h-BN (space group P63/mmc), O on N's site next to interstitial H, at the measured lattice, charge +1, Cs symmetry / DFT-HSE06 / bond length H-B (at the defect, 96-site cell, one k-point) 1.358 Å / mean distance from O to 2 B neighbours (for the defect's O, 96-site cell, one k-point) 1.467 Å